Simulation summary

With HSE, we obtain for VFe$_{5}$Ca$_{4}$O$_{14}$ (Pma2) a theoretical direct band gap of 3.12 eV.

Calculations on Fe$_{2}$Ge (Pbcm) with r²SCAN yield an E$_{f}$ of 0.04 eV atom⁻¹.

With r²SCAN, we obtain for Ga$_{3}$Cu$_{5}$Cr$_{2}$ (P2$_{1}$/m) a volume of 12.8 Å3/atom.

Calculations on SrCu2Te2 (P-3m1) with r2SCAN+rVV10 yield an E$_{f}$ of -0.75 eV atom⁻¹.